DFT results

Task: estimate the PET-OMat-S (machine-learned potential) result for HgZn2CdSSe3 in Cm (-1.5% biaxial strain in the (001) plane) (remark: without LO-TO splitting).
Answer: ω_max(Γ) 261 cm^-1